Formula	Space group	Theory	Remark	Result	experiment
Tl₂Mn₃Se₆	C2/m	r2SCAN	-	net magnetic moment 1.00 μB per atom	-
BiBO₃	R3̄c	optB86b-vdW	-	net magnetic moment 0.00 μB per atom	-
CuCdF₄	I4/mcm	PBE	-	formation energy -1.85 eV per atom	-
VClF₂	I4₁/amd	r2SCAN	-	density 2.64 g/cm³; cohesive energy 4.66 eV/atom	-
Pr₂Fe₂O₃S₂	I4/mmm	r2SCAN	-	shear modulus 49 GPa; Young's modulus 125 GPa	-
K₅Na₇O₆	C2	HSE06	-	theoretical least direct gap 3.26 eV	-
MgBe₂N₂	P3̄m1	r2SCAN	-	density 3.09 g/cm³; energy above competing phases -93 meV/atom; cohesive energy 4.99 eV/atom	-
rock salt CsH	Fm3̄m	AFQMC on the volume (against r2SCAN)	-	correction by AFQMC to the volume -3.8 %	-
NaMnCrCl6	P-31c	PBE	-	theoretical least direct gap 1.28 eV	-
Cs₂CdMnF₆	Fm3̄m	r2SCAN	-	largest atomic moment 4.25 μB; magnetisation 0.00 T; lead of parallel spins over the best other order -4 meV per magnetic atom	-
inverse spinel NiIn₂S₄	Imma	PBE	-	net magnetic moment 0.00 μB per atom	-
Be4SiN4	P3m1	r2SCAN	-	net magnetic moment 0.00 μB per atom	-
ScHCl2	P63/mmc	DD-RSH-CAM	-	theoretical excess of the least direct gap over the band gap by DD-RSH-CAM 0.04 eV	-
Ag₂HgSnS₄	P4̄2c	r2SCAN+rVV10	-	shear modulus 12 GPa; Young's modulus 33 GPa	-
Nb₂Fe₄Co₇	R3̄m	PBE	-	theoretical band gap 0.00 eV	-
Co₂S₃	R3̄c	r2SCAN+rVV10	-	volume 13.8 Å³ per atom	-
Mo₂O₃	R3̄c	r2SCAN+U	-	net magnetic moment 0.00 μB per atom	-
Pb₂SnF₆	Imm2	PBE	-	density 6.62 g/cm³; energy above competing phases 21 meV/atom; cohesive energy 4.09 eV/atom	-
K₂MnPdF₆	P4/mmm	r2SCAN+U	-	formation energy -2.58 eV per atom	-
ordered Ba₀.₈Ca₀.₂S	R3̄m	r2SCAN+rVV10	-	formation energy -2.42 eV per atom	-
Fe3O2Br5	C2/m	r2SCAN+U+rVV10	-	largest atomic moment 3.50 μB; magnetisation 0.00 T; lead of parallel spins over the best other order -268.7 meV per magnetic atom	-
PbSe	P4/nmm	r2SCAN+rVV10	-	formation energy -0.50 eV per atom	PbSe (cubic, Fm-3m): formation enthalpy = -100 kJ/mol (298 K)
Li₂TeBr₆	P3̄1m	r2SCAN+rVV10	-	density 4.19 g/cm³; energy above competing phases -10 meV/atom; cohesive energy 2.63 eV/atom	-
Tl₂VOF₅	Imm2	HSE06	-	theoretical band gap 3.04 eV	-
BaMnBiH	R3̄m	r2SCAN	-	magnetisation μ0M in r2SCAN 0.00 T	-
NaBaYF6	P-6	r2SCAN	-	volume 14.1 Å³ per atom	-
HfTi₂N₃Cl₃	P2/c	HSE06	-	theoretical band gap 2.00 eV	-
Ba₃PbS	R3̄	PBE	-	net magnetic moment 0.00 μB per atom	-
huntite-type ErFe₃(BO₃)₄	R32	r2SCAN+U	4f moments left out	net magnetic moment 0.00 μB per atom	-
FeOs₂O₆	P4₂/mnm	r2SCAN	-	formation energy -1.27 eV per atom	-
LiLuPb	F-43m	r2SCAN	-	formation energy -0.33 eV per atom	-
RaBa₂Mn₂O₈	R3̄m	r2SCAN	-	largest atomic moment 1.44 μB; magnetisation 0.00 T; lead of parallel spins over the best other order -4 meV per magnetic atom	-